* low-cristobalite SiO₂(101) carrying 4.9 single silanol (≡Si–OH) sites per nm², etch step (*O)SiF3 + ClF3(g) → *OClF2 + SiF4(g) (ClF3 breaking the last Si-O back bond; once the site has reacted with 2 HF), 1.63 nm² slab model: r2SCAN+rVV10 highest occupied level of the slab (before the step, relative to vacuum) -8.26 eV, lowest unoccupied level of the slab (before the step, relative to vacuum) -1.62 eV, highest occupied level of the slab (after the step, with any gaseous product gone, relative to vacuum) -8.41 eV, lowest unoccupied level of the slab (after the step, with any gaseous product gone, relative to vacuum) -4.93 eV
* Si0.5Ge0.5(100), with OH on each dimer's Si and H on its Ge, on alternate sides of the row, etch step (*Ge)2(*GeH)Si(OH) + HF(g) + HF(g) → (*Ge)2(*GeH)SiF + HF(g) + H2O(g) (HF replacing OH, with a second HF as the proton's relay), at the Si that starts bonded to O at 1.66, Ge at 2.39, Ge at 2.39 and Ge at 2.46 Å, whose 1.66 Å bond breaks, 1.22 nm² cell: transition-state theory on rev-vdW-DF2//r2SCAN+rVV10 (remark: r2SCAN+rVV10 missed its lab check on barriers; one random arrangement of the alloy) log10 of the rate constant of crossing the barrier in s⁻¹ (from the adsorbed state, 25 °C) -2.9, log10 of the rate constant of crossing the barrier in s⁻¹ (from the adsorbed state, 250 °C) 3.5, log10 of the rate constant of crossing the barrier in s⁻¹ (from the adsorbed state, 600 °C) 6.8
* HCOOH* → CHOH* + O* on Ir(111) already carrying 7.8 × 10¹⁴ Cl adatoms/cm², lateral cell area: 1.03 nm²: r2SCAN+rVV10//rev-vdW-DF2 (remark: the same calculation in rev-vdW-DF2 missed its lab check on clean surfaces' barriers; the layer rearranges into a higher form than its reference, and a lower one may exist; the search may have missed a lower arrangement of the layer) activation barrier from the adsorbed reactant 1.60 eV, reverse activation barrier from the separately adsorbed products 1.00 eV, energy of the transition state relative to the gas-phase reactant 1.25 eV
* H_i near the Al₂O₃/4H-SiC(0001) interface, 2.4 Å deep in amorphous Al₂O₃, counted from interface 2 (C face (000-1) of 4H-SiC), coordinated by 1 O at charge +1, by 2 Al at charge -1: hybrid DFT (HSE06) (remark: one site in one model; its depth differs with its charge) net spin moment (charge state +1) 0.00 μB, length of the H atom's shortest bond, to O (charge state +1) 0.992 Å, intrinsic atomic orbital (IAO) charge of the H atom (charge state +1) 0.36 e
* hydroxylated wurtzite ZnO(0001), with 5.6 bridging OH per nm², reaction OH* + tBuOH → OtBu* + H2O (surface group's replacement), 1.08 nm² cell: HSE06-D3(BJ)//r2SCAN+rVV10 (remark: not checked against measurements; the polar slab has an unscreened field; the product isn't quite the equation's) reaction energy (from the separated reactants to the separated products) -0.05 eV, reaction energy (from the separated reactants to the adsorbed products, before desorption) -1.34 eV, desorption energy of the gaseous product 1.29 eV
* ZnF2(101), reaction Zn* + F* + Sn(acac)2(g) → Zn(acac)* + SnF(acac)(g) at a top Zn atom (originally bonded to 5 F), 1.32 nm² cell: ωB97M-V//r2SCAN+rVV10 (remark: not checked against measurements) reaction energy of the ligand's uptake -0.66 eV
* initially bare diamond(100), with symmetric dimers (2×1), after adsorbing 4.0 HCl per nm², 1.01 nm² cell: rev-vdW-DF2//r2SCAN+rVV10 (remark: r2SCAN+rVV10 missed its lab check on level shifts; r2SCAN+rVV10's magnetism here may be an artefact) shift of the vacuum level from the unmodified surface (against the potential deep in the slab) -0.43 eV
* V_O–H complex near the interface of Al₂O₃ with As-terminated GaAs(001), 1.8 Å deep in a-Al₂O₃ from interface 1 (top As-terminated (001) surface of GaAs): hybrid DFT (HSE06) (remark: one site in one model; not checked against measurements) binding energy (positive if bound) relative to a free H atom (charge -1 before and after) 3.27 eV, binding energy (positive if bound) relative to a free H atom (Fermi level at the VBM of GaAs) 2.41 eV, binding energy (positive if bound) relative to a free H atom (Fermi level at mid-gap of GaAs) 2.39 eV, binding energy (positive if bound) relative to a free H atom (Fermi level at the CBM of GaAs) 3.01 eV
* nickel monoaluminide (Pm-3m), antimony diffusion via vacancies, starting pair Sb_Ni–V_Ni, lowest pair with Sb at Al's site, elemental or spontaneous-vacancy rich limits, no competing compounds: PBEsol on r2SCAN geometries (remark: the same calculation in r2SCAN missed its lab check; may not be converged with the cell's size; an upper bound; diffusion in real samples may be far faster) activation energy of diffusion with equilibrium vacancies (Ni-rich) 2.94 eV, activation energy of diffusion with equilibrium vacancies (Al-rich) 1.82 eV
* HF-mediated aqueous Si-O bond scission in Si(OH)₃-OSi(CH₃)₃, modelling a silylated oxide or a low-k film, microsolvated by 3 extra waters, 1 mol/L etchant, associative route: r2SCAN-D4/SMD//B3LYP-D4 (remark: this method missed its lab check; in ωB97M-V/SMD it lies below a neighboring minimum, so is no barrier from that side) Gibbs energy of the second transition state relative to the separated reactants (H transfer, 25 °C) 37.4 kJ/mol
* the aqueous cleavage of the Hf-O bond of Hf(OH)2F-OHf(OH)3 (a cluster model of HfO2) by H3PO4, 3 further explicit waters, etchant at 1 mol/L, a path on which the metal first binds the new group: ωB97M-V/SMD//B3LYP-D4 (remark: this method missed its lab check; the metal has fewer neighbors than in many solids, so may react far more easily than its film; the metal may hold too few waters; ωB97M-V's barriers on metals are below measured ones; forms with a further bridge, which can be much lower, were left out) Gibbs energy barrier at 25 °C (largest rise from the reactants or any minimum reached first) 51.3 kJ/mol, log10 of the Eyring rate per bond in s⁻¹ (25 °C, 1 mol/L of etchant) 3.8
* zinc-blende InP (F-43m), Be on In's site next to interstitial H, charge 0, atom: Be with 3 P at 2.15 Å, part of the defect: r2SCAN ΔSCF (remark: such values missed their lab check, which had only other elements; one k-point can split like atoms by about 0.3 eV; functionals differ on Be's initial-state shifts) initial-state part of the Be 1s shift (relative to Be on In's site at charge -1) 0.47 eV, final-state (screening) part of the Be 1s shift (relative to Be on In's site at charge -1) 0.18 eV
* fluorinated α-Al2O3(0001), with 15.3 bridging F per nm², then modified (O replaced by 2 F: 1.5 per nm²), recoil ejection of AlF2 from the surface, COM kick to AlF₂ along the outward normal, E_recoil = 11.42 eV, 3 Al-F bonds to slab, group's Al at depth 1.10 Å from topmost atom, A_cell = 1.37 nm², T = 0 K, one run: r2SCAN molecular dynamics kinetic energy of the AlF2 along the normal (at 9.11 fs) 10.02 eV, kinetic energy of the AlF2 along the normal (at 19.09 fs) 7.76 eV, kinetic energy of the AlF2 along the normal (at 30.23 fs) 5.82 eV, kinetic energy of the AlF2 along the normal (at 43.05 fs) 4.34 eV, kinetic energy of the AlF2 along the normal (at 57.64 fs) 3.25 eV, kinetic energy of the AlF2 along the normal (at 76.83 fs) 2.47 eV
* baddeleyite-type hafnium oxide, point defect Er_Hf, defect charge -1, conc. 1E20 cm-3, w/o free-carrier scattering, directional avg.: r2SCAN + T-matrix and Boltzmann transport (remark: this method missed its lab check on dopants that give free carriers; the defect's scattering is probably a little low; the host's anharmonic force constants fit less well than usual) lattice thermal conductivity at 300 K (free paths limited by boundaries to 20 nm) 5.26 W/(m K), lattice thermal conductivity at 300 K (free paths limited by boundaries to 100 nm) 8.20 W/(m K), lattice thermal conductivity at 300 K (free paths limited by boundaries to 1000 nm) 11.3 W/(m K)
* beta-gallium oxide, Al_Ga–Hf_Ga complex, charge +1, on the Ga site with 6 O at 1.94 to 2.07 Å, atom: Hf with 6 O at 2.01 to 2.16 Å, part of the defect: PBEsol ΔSCF on r2SCAN geometries (remark: such values missed their lab check, which had only other elements; the frozen core may make Hf's shifts 10 to 20% too large) core-level Hf 4f binding-energy shift (relative to Hf on Ga's site at charge +1) 0.03 eV
* amorphous GaZnO_x (Ga/Zn = 5/1), Ga atom (bonded to 4 O; 3.11 Å from the defect) at interstitial H (charge -1; as H on metal; nearest metals Ga at 1.6 Å, Ga at 1.7 Å, Ga at 2.8 Å, Ga at 3.0 Å and Ga at 3.1 Å): DFT (r2SCAN) (remark: not checked against measurements; a learned potential made the glass; usually not the lowest form at this charge; without the cell's charged background, about 0.2 eV higher per unit of positive charge; with the core hole its sign may differ) initial-state Ga 1s binding-energy shift (relative to its element's mean in the defect-free film) -0.13 eV, initial-state Ga 1s binding-energy shift (relative to the same atom without the defect) -0.18 eV
* Ge vacancy defect near the (001) Ge/Al₂O₃ interface, 0.6 Å into the Ge from interface 1, the upper (001) face of Ge against Al2O3, at a site bonded to 2 Ge + 2 O: HISS (remark: one site in one model; includes a wider rearrangement of the stack; the carrier is trapped on other atoms nearby; its rebonding leaves an atom further out short of a bond; not converged with the cell's size; the same calculation in HSE06 missed its lab check) transition level above valence band of Ge (0/-1) 0.17 eV, transition level above valence band of Ge (-1/-2) 0.79 eV
* aluminum nitride, Zr_Al–Zr_Al complex, charge -1, spin 1/2, about Cs symmetry, nucleus: Zr with 5 N at 2.10 to 2.79 Å, part of the defect, 2.79 Å from the atom with the most spin: r2SCAN on HSE06 geometries (remark: hardly checked against measurements for such a metal; the orbital term is left out, and may be large; the isotropic part lacks core polarization; in a test radical the isotropic part was over 25% off the all-electron value) axial ⁹¹Zr hyperfine coupling b (A∥ = a + 2b) -13.5 MHz
* HfO₂ + 12.5 at.% Cr (cation basis), orthorhombic Pbca, antipolar, with 3.12% of O sites empty to balance the dopant charge, zero pressure, one Hf₂₈Cr₄O₆₂ SQS: r2SCAN+rVV10 (remark: not checked against measurements) computed band gap (counting any defect levels) 2.43 eV
* Hf₀.₅Zr₀.₅O₂ (polar orthorhombic, No. 29) doped with Ba and Ta on 3.12% and 6.25% of the cation sites respectively, zero pressure, one Zr₁₅Hf₁₄Ta₂BaO₆₄ SQS: hybrid DFT (HSE06) mean static permittivity (at fixed strain) 24.6, static permittivity along the long axis a (at fixed strain) 21.1, static permittivity along b (at fixed strain) 27.3, static permittivity along the polar axis c (at fixed strain) 25.3
* the gas-phase protolysis Mo(N(CH3)2)4 + N2H4 → Mo(N(CH3)2)3(NH2NH) + HN(CH3)2: r2SCAN-D4//ωB97X-D3(BJ) (remark: the same calculation in ωB97M-V missed its lab check on activation energies) activation enthalpy at 298 K (from separated reactants, singlet path) 34.2 kJ/mol
* defect complex of an oxygen vacancy and an added hydrogen atom near the a-HfO₂/a-Al₂O₃ heterointerface, 5.5 angstroms inside the HfO₂ (amorphous) from interface 1: HISS (remark: one site in one model; includes a wider rearrangement of the stack; not checked against measurements) binding energy (positive if bound) relative to a free H atom (charge +1 before and after) 3.73 eV, binding energy (positive if bound) relative to a free H atom (Fermi level at the CBM of amorphous HfO2) 2.20 eV
* amorphous In-Zn oxide (In:Zn = 1:3), Zn atom (bonded to 4 O at 1.93 to 2.03 Å), defect-free, quenched sample 6: r2SCAN with semicore states (remark: such values missed their lab check; a learned potential made the glass) quadrupole coupling C_Q of ⁶⁷Zn 26.4 MHz
* HfS₂/CuBiP₂S₆ heterostructure (monolayer on polar monolayer), √3×√3 on 1×1 cells, rotated by 30°, the polar layer strained to fit: r2SCAN+rVV10 (remark: not checked against measurements) biaxial strain of the CuBiP2S6 layer 0.52 %, magnitude of the electrostatic potential step across a lone CuBiP2S6 layer on this lattice 0.282 V, biaxial strain of the HfS2 layer 0.00 %